Calculated properties

With RPBE//rev-vdW-DF2, we obtain for adsorbed H2O on a molybdenum (321) surface already covered with 1.2 ethylbenzene molecules per square nanometer (1.67 nm² cell, PhEt: ethylbenzene) (remark: the same calculation in rev-vdW-DF2 missed its lab check on clean surfaces) an adsorption energy (negative values indicate binding) of -0.36 eV.

With optB88-vdW//rev-vdW-DF2, we obtain for Ru(CH3)Cp(CO)2 adsorbed on Ru(0001) precovered with 1.9 (Cp) per nm² (1.59 nm² cell) (remark: the same calculation in rev-vdW-DF2 missed its lab check on clean surfaces) an adsorption energy (negative values indicate binding) of -2.74 eV.